Simulation summary

| crystal | system | functional | remark | (+5/+4) charge transition level above the a-InGaZnO4 VBM [eV] |
|---|---|---|---|---|
| O-site N near the a-SiO2/a-InGaZnO4 interface | distance from interface 1 into the amorphous InGaZnO4: 1.3 Å | HISS | one site in one model; a metastable level in HSE06; the glass itself may hold the carrier; includes a wider rearrangement of the stack; an unsure charge correction; the same calculation in HSE06 missed its lab check | 3.50 |